DFT results

Calculations on Au [Fm-3m] (-1% biaxial strain in the (001) plane) with PW91 yield a basal-plane ρλ of 8.723 10⁻¹⁶ Ω m², a c-axis resistivity–mean free path product of 8.614 10⁻¹⁶ Ω m² and an avg. in-plane stress (+ = tension) of -0.397 GPa.
Calculations on RuAg [R-3m] with DFT (PBEsol) yield a basal-plane ρλ of 4.973 10⁻¹⁶ Ω m² and a c-axis resistivity–mean free path product of 6.347 10⁻¹⁶ Ω m².
With DFT (PBEsol), we obtain for B1 lanthanum monosulfide (-0.8% biaxial strain in the (001) plane) a basal-plane ρλ of 10.69 10⁻¹⁶ Ω m², a c-axis resistivity–mean free path product of 11.10 10⁻¹⁶ Ω m², a ΔE vs. the undeformed cell of 2.422 meV per atom and an avg. in-plane stress (+ = tension) of -2.039 GPa.
Calculations on IrPtNiAl₃ [P4mm] with DFT (PBEsol) yield a basal-plane ρλ of 11.84 10⁻¹⁶ Ω m², a c-axis resistivity–mean free path product of 15.29 10⁻¹⁶ Ω m², a Hill-averaged Poisson ratio of 0.337, an aggregate compressional wave velocity V_P of 5.252 km s⁻¹, a transverse wave speed c_T in a polycrystalline solid of 2.603 km s⁻¹ and a Debye temperature (elastic) of 368.5 K.